DFT results

LAK with a full core hole on r²SCAN geometries gives an O atom (of a hydroxyl; neighbours Ga at 1.99 Å (which has 5 O), Ga at 2.01 Å (6 O), In at 2.31 Å (6 O); H at 1.022 Å; 1.02 Å from the defect) at interstitial H (charge +1; as a hydroxyl; nearest metals Ga at 2.4 Å, Ga at 2.4 Å, Ga at 2.4 Å, In at 2.8 Å and In at 2.9 Å) in a-InGaO (In:Ga = 2:1) (1 eV broadening applied, energy calibrant: measured ZnO peak) (remark: not checked against measurements; a learned potential made the glass) a peak cross-section of the O K-edge absorption (1st of 3 peaks) of 0.82 Mb, a peak cross-section of the O K-edge absorption (2nd of 3 peaks) of 1.09 Mb and a peak cross-section of the O K-edge absorption (3rd of 3 peaks) of 1.09 Mb. r²SCAN with half a core hole predicts that an O atom (of a hydroxyl; neighbours Ga at 2.02 Å (which has 6 O), Zn at 2.08 Å (4 O); H at 0.987 Å; 0.99 Å from the defect) at interstitial H (charge +1; as a hydroxyl; nearest metals Zn at 2.3 Å, Ga at 2.5 Å, Ga at 2.6 Å, In at 2.6 Å and In at 2.9 Å) in a-InGaZnO (In:Ga:Zn = 2:1:3) (1 eV broadening applied, energy calibrant: measured ZnO peak) (remark: not checked against measurements; a learned potential made the glass) has a peak cross-section of the O K-edge absorption (1st of 2 peaks) of 1.11 Mb and a peak cross-section of the O K-edge absorption (2nd of 2 peaks) of 1.27 Mb. r²SCAN with a full core hole predicts that an O atom (of a hydroxyl; neighbours Ga at 2.02 Å (which has 5 O), Ga at 2.15 Å (5 O), In at 2.32 Å (6 O); H at 0.991 Å; 0.99 Å from the defect) at interstitial H (charge +1; as a hydroxyl; nearest metals Ga at 2.5 Å, Ga at 2.6 Å, In at 2.8 Å, Ga at 2.8 Å and Ga at 2.8 Å) in amorphous In-Ga oxide (In:Ga = 1:5) (1 eV broadening, energy scale calibrated to ZnO's measured peak) (remark: not checked against measurements; a learned potential made the glass; includes a lasting rearrangement of the glass) has a peak cross-section of the O K-edge absorption (1st of 2 peaks) of 1.17 Mb and a peak cross-section of the O K-edge absorption (2nd of 2 peaks) of 1.08 Mb. r²SCAN with half a core hole predicts that an O atom (of a hydroxyl; neighbours In at 2.13 Å (which has 6 O), In at 2.13 Å (5 O); H at 0.972 Å; 0.97 Å from the defect) at interstitial H (charge +1; as a hydroxyl; nearest metals In at 2.6 Å, In at 2.7 Å, Zn at 2.8 Å, Zn at 3.0 Å and In at 3.1 Å) in amorphous InGaZnO4 of low density (5.53 g/cm³) (1 eV broadening, energy scale calibrated to ZnO's measured peak) (remark: not checked against measurements; a learned potential made the glass) has a peak cross-section of the O K-edge absorption (1st of 2 peaks) of 1.11 Mb and a peak cross-section of the O K-edge absorption (2nd of 2 peaks) of 1.11 Mb. r²SCAN with a full core hole gives an O atom (neighbours Ga at 1.85 Å (which has 4 O), Ga at 1.91 Å (4 O), In at 2.29 Å (5 O); 1.82 Å from the defect) at an O vacancy (charge +2; the missing O was bonded to 1 In, 2 Ga and 1 Zn; nearest metals Ga at 1.9 Å, Ga at 2.2 Å, Zn at 2.3 Å, In at 2.7 Å and Ga at 3.0 Å) in a-InGaZnO (In:Ga:Zn = 2:3:1) (1 eV broadening applied, energy calibrant: measured ZnO peak) (remark: not checked against measurements; a learned potential made the glass) a peak cross-section of the O K-edge absorption (1st of 4 peaks) of 1.08 Mb, a peak cross-section of the O K-edge absorption (2nd of 4 peaks) of 0.82 Mb, a peak cross-section of the O K-edge absorption (3rd of 4 peaks) of 0.58 Mb and a peak cross-section of the O K-edge absorption (4th of 4 peaks) of 0.41 Mb. LAK with a full core hole on r²SCAN geometries gives an O atom (neighbours Ga at 1.84 Å (which has 4 O), Zn at 1.92 Å (5 O), Zn at 2.02 Å (4 O), Zn at 2.18 Å (4 O)) in amorphous Ga-Zn oxide (Ga:Zn = 2:1) (defect-free, quenched sample 6, 1 eV broadening, energy scale calibrated to ZnO's measured peak) (remark: not checked against measurements; a learned potential made the glass) a peak cross-section of the O K-edge absorption (1st of 5 peaks) of 0.98 Mb, a peak cross-section of the O K-edge absorption (2nd of 5 peaks) of 0.83 Mb, a peak cross-section of the O K-edge absorption (3rd of 5 peaks) of 0.79 Mb, a peak cross-section of the O K-edge absorption (4th of 5 peaks) of 0.55 Mb and a peak cross-section of the O K-edge absorption (5th of 5 peaks) of 0.40 Mb. r²SCAN with a full core hole predicts that an O atom (neighbours Ga at 1.87 Å (which has 4 O), Ga at 1.94 Å (3 O), In at 2.21 Å (6 O); 3.27 Å from the defect) at an O vacancy (charge 0; the missing O was bonded to 2 In and 2 Ga; nearest metals Ga at 1.5 Å, Ga at 1.7 Å, In at 2.5 Å, In at 2.7 Å and In at 3.6 Å) in amorphous In-Ga oxide (In:Ga = 3:1) (1 eV broadening, energy scale calibrated to ZnO's measured peak) (remark: not checked against measurements; a learned potential made the glass) has a peak cross-section of the O K-edge absorption (1st of 4 peaks) of 1.16 Mb, a peak cross-section of the O K-edge absorption (2nd of 4 peaks) of 0.82 Mb, a peak cross-section of the O K-edge absorption (3rd of 4 peaks) of 0.62 Mb and a peak cross-section of the O K-edge absorption (4th of 4 peaks) of 0.41 Mb. LAK with a full core hole on r²SCAN geometries gives an O atom (neighbours Ga at 1.89 Å (which has 4 O), Ga at 1.89 Å (4 O), Zn at 2.09 Å (5 O), Zn at 2.16 Å (4 O)) in a-GaZnO (Ga:Zn = 1:1) (pristine, quenched model 5, 1 eV broadening, energies calibrated against the measured ZnO peak) (remark: not checked against measurements; a learned potential made the glass) a peak cross-section of the O K-edge absorption (1st of 2 peaks) of 1.60 Mb and a peak cross-section of the O K-edge absorption (2nd of 2 peaks) of 0.44 Mb. LAK with a full core hole on r²SCAN geometries gives an O atom (neighbours In at 2.09 Å (which has 5 O), In at 2.12 Å (5 O), In at 2.13 Å (6 O)) in a-InZnO (In:Zn = 2:1) (pristine, quenched model 1, 1 eV broadening, energies calibrated against the measured ZnO peak) (remark: not checked against measurements; a learned potential made the glass) a peak cross-section of the O K-edge absorption (1st of 2 peaks) of 1.12 Mb and a peak cross-section of the O K-edge absorption (2nd of 2 peaks) of 0.65 Mb. r²SCAN with a full core hole gives an O atom (neighbours Zn at 1.84 Å (which has 3 O), Zn at 1.89 Å (4 O), Zn at 1.94 Å (4 O); 2.89 Å from the defect) at an O vacancy (charge 0; the missing O was bonded to 1 Ga and 2 Zn; nearest metals Ga at 1.6 Å, Zn at 1.7 Å, Zn at 2.4 Å, Zn at 2.8 Å and Zn at 2.8 Å) in a-GaZnO (Ga:Zn = 1:5) (1 eV broadening applied, energy calibrant: measured ZnO peak) (remark: not checked against measurements; a learned potential made the glass) a peak cross-section of the O K-edge absorption (1st of 2 peaks) of 0.75 Mb and a peak cross-section of the O K-edge absorption (2nd of 2 peaks) of 0.92 Mb. r²SCAN with half a core hole gives an O atom (neighbours Ga at 1.83 Å (which has 4 O), Ga at 1.85 Å (4 O), In at 2.09 Å (6 O); 3.5 Å from the defect) at an O vacancy (charge +2; the missing O was bonded to 1 In and 2 Ga; nearest metals In at 2.4 Å, Ga at 2.5 Å, Ga at 2.6 Å, Ga at 2.8 Å and Ga at 3.2 Å) in amorphous In-Ga oxide (In:Ga = 1:2) (1 eV broadening, energy scale calibrated to ZnO's measured peak) (remark: not checked against measurements; a learned potential made the glass; includes a lasting rearrangement of the glass) a peak cross-section of the O K-edge absorption (1st of 3 peaks) of 0.91 Mb, a peak cross-section of the O K-edge absorption (2nd of 3 peaks) of 1.40 Mb and a peak cross-section of the O K-edge absorption (3rd of 3 peaks) of 0.47 Mb. r²SCAN with a full core hole predicts that an O atom (of a hydroxyl; neighbours Ga at 1.93 Å (which has 4 O), Ga at 1.98 Å (4 O); H at 0.975 Å; 0.98 Å from the defect) at interstitial H (charge +1; as a hydroxyl; nearest metals Ga at 2.4 Å, Ga at 2.5 Å, Zn at 2.8 Å, In at 3.4 Å and Zn at 3.5 Å) in a-InGaZnO (In:Ga:Zn = 1:3:6) (1 eV broadening applied, energy calibrant: measured ZnO peak) (remark: not checked against measurements; a learned potential made the glass) has a peak cross-section of the O K-edge absorption (1st of 2 peaks) of 2.08 Mb and a peak cross-section of the O K-edge absorption (2nd of 2 peaks) of 0.51 Mb. r²SCAN with half a core hole predicts that an O atom (neighbours Zn at 1.94 Å (which has 4 O), Zn at 1.99 Å (4 O), Zn at 2.00 Å (4 O), Zn at 2.00 Å (4 O)) in a-GaZnO (Ga:Zn = 1:2) (pristine, quenched model 2, 1 eV broadening, energies calibrated against the measured ZnO peak) (remark: not checked against measurements; a learned potential made the glass) has a peak cross-section of the O K-edge absorption (1st of 2 peaks) of 1.60 Mb and a peak cross-section of the O K-edge absorption (2nd of 2 peaks) of 0.52 Mb. LAK with a full core hole on r²SCAN geometries predicts that an O atom (neighbours Zn at 1.90 Å (which has 4 O), Zn at 1.94 Å (4 O), In at 2.11 Å (5 O), Zn at 2.44 Å (5 O)) in a-InZnO (In:Zn = 1:3) (pristine, quenched model 7, 1 eV broadening, energies calibrated against the measured ZnO peak) (remark: not checked against measurements; a learned potential made the glass) has a peak cross-section of the O K-edge absorption (1st of 3 peaks) of 0.96 Mb, a peak cross-section of the O K-edge absorption (2nd of 3 peaks) of 0.87 Mb and a peak cross-section of the O K-edge absorption (3rd of 3 peaks) of 0.41 Mb. r²SCAN with half a core hole predicts that an O atom (neighbours Ga at 1.81 Å (which has 4 O), Ga at 1.82 Å (4 O), Zn at 2.09 Å (4 O)) in amorphous Ga-Zn oxide (Ga:Zn = 5:1) (defect-free, quenched sample 8, 1 eV broadening, energy scale calibrated to ZnO's measured peak) (remark: not checked against measurements; a learned potential made the glass) has a peak cross-section of the O K-edge absorption (1st of 3 peaks) of 1.05 Mb, a peak cross-section of the O K-edge absorption (2nd of 3 peaks) of 0.93 Mb and a peak cross-section of the O K-edge absorption (3rd of 3 peaks) of 0.77 Mb. LAK with a full core hole on r²SCAN geometries predicts that an O atom (neighbours Zn at 1.97 Å (which has 4 O), Zn at 2.04 Å (4 O), Zn at 2.11 Å (4 O), In at 2.11 Å (5 O)) in a-InZnO (In:Zn = 1:5) (pristine, quenched model 2, 1 eV broadening, energies calibrated against the measured ZnO peak) (remark: not checked against measurements; a learned potential made the glass) has a peak cross-section of the O K-edge absorption (1st of 3 peaks) of 1.02 Mb, a peak cross-section of the O K-edge absorption (2nd of 3 peaks) of 0.96 Mb and a peak cross-section of the O K-edge absorption (3rd of 3 peaks) of 0.44 Mb. r²SCAN with half a core hole gives an O atom (neighbours Zn at 1.99 Å (which has 4 O), In at 2.17 Å (6 O), In at 2.22 Å (5 O), In at 2.23 Å (6 O)) in a-InZnO (In:Zn = 5:1) (pristine, quenched model 3, 1 eV broadening, energies calibrated against the measured ZnO peak) (remark: not checked against measurements; a learned potential made the glass) a peak cross-section of the O K-edge absorption (1st of 2 peaks) of 1.09 Mb and a peak cross-section of the O K-edge absorption (2nd of 2 peaks) of 0.92 Mb. r²SCAN with a full core hole predicts that an O atom (of a hydroxyl; neighbours Ga at 1.86 Å (which has 4 O), Ga at 1.95 Å (5 O); H at 1.009 Å; 1.01 Å from the defect) at interstitial H (charge +1; as a hydroxyl; nearest metals Ga at 2.4 Å, Ga at 2.4 Å, Ga at 2.6 Å, Ga at 2.7 Å and Ga at 3.4 Å) in amorphous Ga2O3 (1 eV broadening, energy scale calibrated to ZnO's measured peak) (remark: not checked against measurements; a learned potential made the glass) has a peak cross-section of the O K-edge absorption (1st of 2 peaks) of 1.41 Mb and a peak cross-section of the O K-edge absorption (2nd of 2 peaks) of 0.72 Mb. r²SCAN with half a core hole predicts that an O atom (neighbours Ga at 1.88 Å (which has 4 O), Zn at 1.95 Å (4 O), In at 2.16 Å (6 O)) in a-InGaZnO (In:Ga:Zn = 1:1:4) (pristine, quenched model 6, 1 eV broadening, energies calibrated against the measured ZnO peak) (remark: not checked against measurements; a learned potential made the glass) has a peak cross-section of the O K-edge absorption (1st of 3 peaks) of 1.00 Mb, a peak cross-section of the O K-edge absorption (2nd of 3 peaks) of 1.02 Mb and a peak cross-section of the O K-edge absorption (3rd of 3 peaks) of 0.88 Mb. LAK with a full core hole on r²SCAN geometries gives an O atom (neighbours Ga at 1.83 Å (which has 4 O), In at 2.05 Å (5 O), In at 2.14 Å (6 O)) in a-InGaZnO (In:Ga:Zn = 3:2:1) (pristine, quenched model 1, 1 eV broadening, energies calibrated against the measured ZnO peak) (remark: not checked against measurements; a learned potential made the glass) a peak cross-section of the O K-edge absorption (1st of 3 peaks) of 0.86 Mb, a peak cross-section of the O K-edge absorption (2nd of 3 peaks) of 1.29 Mb and a peak cross-section of the O K-edge absorption (3rd of 3 peaks) of 0.44 Mb. LAK with a full core hole on r²SCAN geometries predicts that an O atom (of a hydroxyl; neighbours Ga at 1.87 Å (which has 5 O), Ga at 1.98 Å (5 O); H at 0.964 Å; 0.96 Å from the defect) at interstitial H (charge +1; as a hydroxyl; nearest metals Ga at 2.5 Å, Ga at 2.5 Å, Ga at 2.8 Å, Ga at 2.8 Å and In at 3.0 Å) in a-InGaZnO (In:Ga:Zn = 1:4:1) (1 eV broadening applied, energy calibrant: measured ZnO peak) (remark: not checked against measurements; a learned potential made the glass) has a peak cross-section of the O K-edge absorption (1st of 2 peaks) of 1.58 Mb and a peak cross-section of the O K-edge absorption (2nd of 2 peaks) of 0.52 Mb.